DFT results

O interstitial in amorphous In-Ga-O (In:Ga = 2:1), site hosting a peroxo group at defect charge 0, one O neighboring Ga at 2.07 Å and In at 2.31 and 2.55 Å, its partner In at 2.14 and 2.19 Å, Fermi level at the bottom of the conduction band, with respect to 1/2 O2; HSE06 (relaxed in HSE06) (remark: a learned potential made the glass; not checked against measurements, and a related check on crystals missed; one site in one model); E^f (q = -1) 0.48 eV; E^f (q = -2) -0.80 eV
NH2 on (0001)-oriented ruthenium with a preadsorbed MeCp density of 1.9 × 10¹⁴ cm⁻², cell cross-section 1.59 nm^2; optB88-vdW//rev-vdW-DF2 (remark: the same calculation in rev-vdW-DF2 missed its lab check on clean surfaces); formation energy referenced to gas-phase NH3 and H2 -0.57 eV
CH3C adsorbed on θ-CuAl2(101) (Al/Cu-terminated); RPBE//rev-vdW-DF2 (remark: the same calculation in rev-vdW-DF2 missed its lab check); formation energy referenced to gas-phase CH4 and H2 3.00 eV
cyclo-CCCCHCHCH adsorbed on Rh(100); RPBE//rev-vdW-DF2 (remark: the same calculation in rev-vdW-DF2 missed its lab check); formation energy referenced to gas-phase CH4 and H2 8.94 eV
Ge on Si's site near the interface of amorphous SiO2 on amorphous InGaZnO4, 0.2 Å into the amorphous SiO2 from interface 2, at a site bonded to 4 O, Fermi level at the VBM of amorphous InGaZnO4, against Ge and Si; HSE06 hybrid DFT (remark: one site in one model; not checked against measurements); defect formation energy E_f for q = 0 3.54 eV
HfH(cyclo[CCHCHCHCH])Cl adsorbed on Hf/N-terminated HfN(100); optB88-vdW//rev-vdW-DF2 (remark: the same calculation in rev-vdW-DF2 missed its lab check); reaction energy to form it from solid hafnium and gaseous CH4, HCl and H2 0.70 eV
CF2C(O)CC(CF)O adsorbed on Al/Cu-terminated η2-CuAl (001) (b < c < a axis convention); r2SCAN+rVV10//rev-vdW-DF2 (remark: the same calculation in rev-vdW-DF2 missed its lab check; some starts fell apart, so it may be short-lived); formation energy with H2O(g), CH4(g), HF(g) and H2(g) as reference species 9.73 eV
O interstitial in amorphous In-Ga-O (In:Ga = 3:1), at a site where it sits at charge 0 as a peroxide ion, one O bonded to In at 2.11 and 2.13 Å, the other O to In at 2.12 Å and Ga at 2.14 Å, E_F at the CBM, referenced to ½O2; DD-PBE0 (remark: a learned potential made the glass; not checked against measurements, and a related check on crystals missed; one site in one model; includes a lasting rearrangement of the glass); E^f (q = -2) -1.17 eV
interstitial H near the interface of HfO2 on Ga-terminated GaAs(001), 4.4 Å into the amorphous HfO2 from interface 2, the lower cation-terminated (001) face of GaAs against HfO2, bonded to 1 O at charge +1, bonded to 2 Hf at charge -1, Fermi level at the VBM of GaAs, against H2 molecules; HSE06 hybrid DFT (remark: one site in one model; includes a wider rearrangement of the stack; not checked against measurements); defect formation energy E_f for q = +1 -1.96 eV
interstitial O near the interface of amorphous HfO2 on amorphous InGaZn4O7, 0.1 Å into the amorphous HfO2 from interface 2, bonded to 1 O at charge +2, bonded to 2 Hf + 1 In at charge -2, Fermi level at the VBM of amorphous InGaZn4O7, against O2 molecules; HSE06 hybrid DFT (remark: one site in one model; the defect moves or rebonds away from this site; its depth differs with its charge; not checked against measurements); defect formation energy E_f for q = -1 3.33 eV
a Ga vacancy near the interface of SiO2 on the polar faces of Al0.25Ga0.75N, 5.8 Å into the Al0.25Ga0.75N from interface 1, the metal face, (0001), of Al0.25Ga0.75N against SiO2, at a site bonded to 4 N, Fermi level at the VBM of Al0.25Ga0.75N, against α-Ga; r2SCAN meta-GGA (remark: one site in one model; not converged with the cell's size; an unsure charge correction; not checked against measurements); defect formation energy E_f for q = -2 9.92 eV; defect formation energy E_f for q = -3 11.73 eV
V_Si near the interface in SiO2/4H-SiC model 3, with SiO2 on both polar faces, 5.8 Å into the 4H-SiC from interface 1, the Si face, (0001), of 4H-SiC against SiO2, at a site bonded to 4 C, Fermi level at the VBM of 4H-SiC, against Si; HSE06 hybrid DFT (remark: one site in one model; the defect moves or rebonds away from this site; includes a wider rearrangement of the stack; not checked against measurements); defect formation energy E_f for q = +1 5.11 eV